Simulation summary

- Pb4ZrSb3O13 (R3m): r2SCAN reflectance at 450 nm 15 %, reflectance at 550 nm 13 %, reflectance at 633 nm 12 %, reflectance at 650 nm 11 %
- orthorhombic Ba2FeAs2 (No. 72): r2SCAN+rVV10 orbital-resolved DOS at E_F for Ba 5d (eV⁻¹ per Ba atom) 0.049, orbital-resolved DOS at E_F for Fe 3d (eV⁻¹ per Fe atom) 0.079, orbital-resolved DOS at E_F for As 4s (eV⁻¹ per As atom) 0.00, orbital-resolved DOS at E_F for As 4p (eV⁻¹ per As atom) 0.095
- hexagonal BaAg2Al (No. 194): r2SCAN nearest-neighbour Ag–Al distance 2.71 Å, nearest-neighbour Ba–Ag distance 3.39 Å
- orthorhombic PtAuZn (No. 38): r2SCAN cell volume per atom 15.4 Å3/atom
- Hf3ZrNb8 (R3m): r2SCAN principal component of the electric field gradient at the zirconium site -0.57 ×10²¹ V/m², EFG asymmetry parameter η at the Zr site 0.00, modulus of the zirconium nuclear quadrupole coupling e²Qq/h 2.44 MHz, maximum zirconium nuclear quadrupole resonance (NQR) frequency 0.732 MHz
- NiPS4 (P-1): r2SCAN+rVV10 hole mass 14° off [101] 2.4 mₑ, effective hole mass along a direction 18 degrees from the crystallographic b axis 3.7 mₑ, hole mass 19° off [11−1] 6.4 mₑ
- monoclinic CdAu2F12 (No. 15): r2SCAN electron effective mass at 8° from the a axis 4.2 mₑ, effective electron mass at 8° to the ab-plane normal 8.8 mₑ, m_e*[010] 20 mₑ
- monoclinic VSbO2Br (No. 11): HSE06 largest unsigned sphere-projected magnetic moment among vanadium sites 2.26 Bohr magnetons
- Y2Br2F (C2/m): r2SCAN+rVV10 m_e*[010] 1.0 mₑ, electron effective mass along the c axis 1.4 mₑ, m_e* (⊥ bc) 12 mₑ
- tetragonal YFeRhSi2 (No. 119): r2SCAN worst-axis resistivity scaling figure of merit ρ_0 × λ 23.5 ×10⁻¹⁶ Ω m²
- orthorhombic Na2Mg2FeH8 (No. 55): r2SCAN hole effective mass along b 11 mₑ, m_h* (∥ c) 13 mₑ, a-axis hole mass m_h,a 16 mₑ
- cubic Ti2FeCu (No. 225): r2SCAN Ti local moment 0.70 Bohr magnetons, Fe local moment -1.77 Bohr magnetons, Cu local moment 0.11 Bohr magnetons
- monoclinic HgB2F6 (No. 15): r2SCAN+rVV10 energy separation between the two highest valence bands 2.12 eV
- Ba4GeN4 (P-1): r2SCAN average Bader volume of Ba 26.1 Å³, average Bader volume of Ge 10.5 Å³, average Bader volume of N 18.1 Å³
- rhombohedral SrPt2CuGa4 (No. 166): r2SCAN stiffness coefficient c11 163 GPa, stiffness coefficient c12 88.1 GPa, stiffness coefficient c13 40.0 GPa, stiffness coefficient c33 108 GPa, stiffness coefficient c44 24.9 GPa, stiffness coefficient c14 -24.6 GPa
- cubic NiPdIn2 (No. 225): r2SCAN nearest-neighbour Ni–In distance 2.77 Å, nearest-neighbour Pd–In distance 2.77 Å